crystal	case	theory	remark	result
antipolar orthorhombic (Pbca) HfO2 co-doped with 6.25 cat.% In and 6.25 cat.% Nb	fully relaxed Hf28In2Nb2O64 supercell, one special quasi-random structure	HSE06 on r2SCAN+rVV10 geometries	not checked against measurements	theoretical bandgap energy (counting any defect levels) 4.73 eV
zinc blende GaN co-doped with 16.7% Zn and 8.33% Ta on the cation sites	fully relaxed Ga36Zn8Ta4N48 supercell, one special quasi-random structure	HSE06 on r2SCAN+rVV10 geometries	this method missed its lab check	theoretical bandgap energy (counting any defect levels) 1.85 eV
polar orthorhombic (Pca21) HfO2 with Yb on 12.5% of the cation sites and compensating vacancies on 3.12% of the O sites	stress-free, one quasi-random Hf28Yb4O62 cell, uniform polarization reversal with the polar and spacer layers swapping roles	HSE06 on r2SCAN+rVV10 geometries	4f levels left out	theoretical bandgap energy (at the transition state) 5.59 eV
t-Hf0.5Zr0.5O2:Mn (P42/nmc) with 9.38% Mn on the cation sublattice and 4.69% charge-compensating V_O on the O sublattice	fully relaxed Zr15Hf14Mn3O61 supercell, one special quasi-random structure	DFT (LDA)	not checked against measurements; the tetragonal cell is distorted, and is tetragonal only on average; an electronic state is unsure	theoretical bandgap energy (counting any defect levels) 1.14 eV
Zn/Ta co-substituted rutile TiO2 (2 Zn and 4 Ta per 12 f.u., each replacing one Ti)	lowest arrangement found, stress-free, space group Cmm2	DD-PBE0 on r2SCAN+rVV10 geometries	not checked against measurements	theoretical bandgap energy 3.75 eV
polar o-ZrO2 with 9.38% of the cations replaced by Co and 4.69% of the O sites left vacant as compensation	fully relaxed Zr29Co3O61 supercell, one special quasi-random structure	DFT (LDA)	not checked against measurements	theoretical bandgap energy (counting any defect levels) 0.08 eV
layered hexagonal Al0.75Sc0.25N held planar, containing substitutional oxygen on 12.5% of anion sites compensated by vacancies on 4.17% of cation sites	fully relaxed Al34Sc12N42O6 supercell, one special quasi-random structure	DFT (PBEsol)	the same calculation in HSE06 missed its lab check	theoretical bandgap energy (counting any defect levels) 2.12 eV
zinc blende AlN with Sc on 16.7% of the cation sites	stress-free, one quasi-random Al40Sc8N48 cell	HSE06 on r2SCAN+rVV10 geometries	this method missed its lab check	theoretical bandgap energy (counting any defect levels) 4.35 eV